Calculated properties

Task: estimate the HISS result for CoV7 (space group Im-3m, #229).
Answer: density of electronic states g(E) within roughly 0.2 eV on either side of the Fermi level 0.834 states/eV per atom

Q: What does PBEsol give for SnSc2Sb (space group Cmcm, #63)?
A: The density of electronic states g(E) within roughly 0.2 eV on either side of the Fermi level is 0.386 states/eV per atom, the isotropic shear modulus μ (Hill approximation) is 35.16 GPa, the VRH-averaged elastic modulus E is 90.90 GPa, the Poisson's ratio νH in the Hill approximation is 0.293, the vL (polycrystal) is 4.561 km s⁻¹ and the S-wave velocity of the polycrystalline material is 2.469 km s⁻¹.

Task: estimate the vdW-DF3-opt2 result for AgSrSb (space group P-6m2, #187).
Answer: density of electronic states g(E) within roughly 0.2 eV on either side of the Fermi level 0.151 states/eV per atom

Task: estimate the r²SCAN-L result for Pd2Ge (space group I4/mmm, #139).
Answer: density of electronic states g(E) within roughly 0.2 eV on either side of the Fermi level 0.331 states/eV per atom, ⟨vF⟩ 8.397 10⁵ m/s and structural energy difference relative to the P-62m form 77.33 meV atom⁻¹

Q: What does LDA give for NiAs-type ScTe (space group P6_3/mmc, #194) (-1.5% biaxial strain parallel to (10-10))?
A: The density of electronic states g(E) within roughly 0.2 eV on either side of the Fermi level is 0.774 states/eV per atom, the strain-induced change in total energy is 4.642 meV atom⁻¹ and the avg. in-plane stress (+ = tension) is -2.005 GPa.

Task: estimate the r2SCAN result for Zn6CuRuSr2 (space group C2/m, #12) (+1% biaxial strain parallel to (001)).
Answer: density of electronic states g(E) within roughly 0.2 eV on either side of the Fermi level 0.406 states/eV per atom, strain-induced change in total energy 0.952 meV atom⁻¹ and avg. in-plane stress (+ = tension) 0.710 GPa

Task: estimate the HSE06 result for L12 GaPt3.
Answer: density of electronic states g(E) within roughly 0.2 eV on either side of the Fermi level 0.508 states/eV per atom and ⟨vF⟩ 4.841 10⁵ m/s

Task: estimate the r2SCAN result for SnGePb6 (space group Pmm2).
Answer: density of electronic states g(E) within roughly 0.2 eV on either side of the Fermi level 0.252 states/eV per atom

Task: estimate the r2SCAN result for Ga2Ni3IrCo2 (space group P-4m2, #115).
Answer: density of electronic states g(E) within roughly 0.2 eV on either side of the Fermi level 0.550 states/eV per atom, spin polarization near the Fermi level -46.54 %, highest spin moment of any atom 1.769 Bohr magnetons and orbital part of the moment on the most strongly magnetic element 0.095 Bohr magnetons

Q: What does LDA give for Al3RhRu2 (space group P4/mmm, #123)?
A: The density of electronic states g(E) within roughly 0.2 eV on either side of the Fermi level is 0.611 states/eV per atom.

Task: estimate the mBEEF result for Pd2Se3 (space group R-3m, #166) (at p = 2 GPa).
Answer: density of electronic states g(E) within roughly 0.2 eV on either side of the Fermi level 0.511 states/eV per atom

Q: What does PBEsol give for PdNi2Pt4Fe (space group Pm, #6) (lattice parameters set to FeCo4Ni2Pd values)?
A: The density of electronic states g(E) within roughly 0.2 eV on either side of the Fermi level is 1.122 states/eV per atom, the spin polarization near the Fermi level is -15.69 % and the highest spin moment of any atom is 2.321 Bohr magnetons.